DFT results

rev-vdW-DF2 run on Pt₂ZnSn (F4̄3m), at 12 GPa finished: softest optical mode frequency at q = 0 (negative if unstable) = 104.1 cm⁻¹
rigid-ion Morse (force field) run on MgZnO₂ (R3m), +1.5% biaxial strain in the (0001) plane, other dimensions held finished: softest optical mode frequency at q = 0 (negative if unstable) = 119.2 cm⁻¹
SevenNet-0 (machine-learned potential) run on TiSn₃Se₈ (R3̄m) finished: softest optical mode frequency at q = 0 (negative if unstable) = 30.33 cm⁻¹
PBEsol run on GaAl₂Sb₃ (P3m1), at 3 GPa finished: softest optical mode frequency at q = 0 (negative if unstable) = 39.70 cm⁻¹